DFT results

A surface C atom (bonded to 3 H, and to C of the adsorbate; 1.6 Å above the adsorbate-free surface's top heavy atom) beside reacted CO2 (turned into C2H3O2 (with CH3 from the slab, on Si)) on α-cristobalite SiO2(101) surface with 4.9 Si-CH3 groups per nm² (coverage 0.61 per nm²) was studied in r2SCAN on r2SCAN+rVV10 geometries (remark: other products may be lower), where its ground-state partial charge on C from Bader analysis equals 0.12 e and its Bader charge on core-ionised C, counting the hole's positive charge equals -1.12 e.